Simulation summary

Q: What does r²SCAN+rVV10 give for orthorhombic Ca4NiGa3 [Pmm2]?
A: The total magnetic moment per atom is 0.00 μ_B/atom.

Task: estimate the r2SCAN meta-GGA result for monoclinic FeCo4Al [C2/m].
Answer: total magnetic moment per atom 1.61 μ_B/atom

Task: estimate the rev-vdW-DF2 result for Nb3SI3Br4 [P3m1].
Answer: total magnetic moment per atom 0.00 μ_B/atom

Task: estimate the HSE06 hybrid DFT result for cubic Ag3Ge5P6 [I-43m].
Answer: total magnetic moment per atom 0.00 μ_B/atom

Task: estimate the r²SCAN+rVV10 result for orthorhombic Ba2BiInS5 [Cmc21].
Answer: total magnetic moment per atom 0.00 μ_B/atom

Q: What does r2SCAN meta-GGA give for cubic Cr4Al13Si4 [F-43m]?
A: The total magnetic moment per atom is 0.11 μ_B/atom.

Task: estimate the r2SCAN meta-GGA result for B33 HfPt.
Answer: total magnetic moment per atom 0.00 μ_B/atom

Task: estimate the r2SCAN meta-GGA result for cubic Tm4Rh7Ge6 [Im-3m] (remark: 4f moments left out).
Answer: total magnetic moment per atom 0.00 μ_B/atom

Q: What does r²SCAN+rVV10 give for GdSbBr6 [C2] (remark: the magnetic order is undecided)?
A: The total magnetic moment per atom is 0.88 μ_B/atom.

Task: estimate the r2SCAN meta-GGA result for monoclinic NbSi15B8P8 [C2] (remark: the magnetic order is undecided).
Answer: total magnetic moment per atom 0.03 μ_B/atom

Task: estimate the r²SCAN+rVV10 result for tetragonal AgPbCuHgTe4 [I-4].
Answer: total magnetic moment per atom 0.00 μ_B/atom

Q: What does r²SCAN+rVV10 give for tetragonal U2AlC2 [I4/mmm]?
A: The total magnetic moment per atom is 0.00 μ_B/atom.

Task: estimate the r2SCAN meta-GGA result for orthorhombic ZrRhSi [Pnma].
Answer: total magnetic moment per atom 0.00 μ_B/atom

Q: What does r²SCAN+U give for orthorhombic CaSnO3 [Pnma]?
A: The total magnetic moment per atom is 0.00 μ_B/atom.

Q: What does r2SCAN meta-GGA give for tetragonal Ni2B [I4/mcm]?
A: The total magnetic moment per atom is 0.00 μ_B/atom.

Task: estimate the r2SCAN meta-GGA result for Ti5Re24 [I-43m].
Answer: total magnetic moment per atom 0.00 μ_B/atom

Q: What does HSE06 hybrid DFT give for tetragonal CuIn2AsTe2 [I-4m2]?
A: The total magnetic moment per atom is 0.00 μ_B/atom.

Q: What does r²SCAN+rVV10 give for monoclinic HgSnS [P21/m]?
A: The total magnetic moment per atom is 0.00 μ_B/atom.

Q: What does r2SCAN meta-GGA give for tetragonal Hf2Pd3Zn [P4mm]?
A: The total magnetic moment per atom is 0.00 μ_B/atom.

Q: What does r2SCAN meta-GGA give for rhombohedral Zn3Ga2Se6 [R3]?
A: The total magnetic moment per atom is 0.00 μ_B/atom.

Q: What does r²SCAN+rVV10 give for hexagonal Sc2SbTe [P63/mmc]?
A: The total magnetic moment per atom is 0.00 μ_B/atom.

Q: What does r²SCANh give for monoclinic BaCuS3 [P21/c]?
A: The total magnetic moment per atom is 0.00 μ_B/atom.

Task: estimate the r2SCAN meta-GGA result for tetragonal Ti4ON [I41md].
Answer: total magnetic moment per atom 0.00 μ_B/atom

Q: What does r²SCANh give for SrCu2As2 [I4/mmm]?
A: The total magnetic moment per atom is 0.00 μ_B/atom.